## NaCaHgSb (space group F-43m)
PBEsol+D3 results
formation energy: -0.70 eV per atom

## Ni2PdSi2 (space group P4/mbm)
SevenNet-0 (machine-learned potential) results
elastic constant C44: 43.01 GPa
Poisson's ratio (Hill average): 0.388
longitudinal speed of sound in a polycrystal: 5.636 km/s
transverse speed of sound in a polycrystal: 2.414 km/s
elastic Debye temperature: 352.2 K

## cubic cesium lithium bismuth chloride Cs2LiBiCl6 (space group Fm-3m, cubic)
GW (G0W0 from HSE06) results
computed smallest direct gap: 6.320 eV

## ScSb3Se2Te4 (space group R3m)
HSE06+D3(BJ) results
remark: doubtful: it includes the strain energy of another functional's geometry
formation energy: -0.52 eV per atom

## Bi2Se5 (space group C2/m)
rVV10 results
volume: 29.9 Å³ per atom

## tetragonal Zr2AgCd intermetallic (space group P4/mmm, tetragonal)
PBEsol results
lowest optical phonon at the zone centre (negative if imaginary): 93.38 cm⁻¹

## orthorhombic vanadium iridium oxide VIrO4 (space group Cmmm, orthorhombic)
PBEsol results
density of states within about 0.4 eV of the Fermi level: 0.529 states/eV per atom
spin polarisation near the Fermi level: 36.55 %
highest zone-centre vibration of the computed cell: 712.3 cm⁻¹
largest spin moment on one atom: 0.577 μB

## monoclinic hafnium tin oxide HfSnO4 (space group P2/c, monoclinic)
PBEsol results
shear modulus (Hill average): 47.55 GPa
Young's modulus (Hill average): 130.6 GPa
Poisson's ratio (Hill average): 0.373
longitudinal speed of sound in a polycrystal: 5.704 km/s
transverse speed of sound in a polycrystal: 2.564 km/s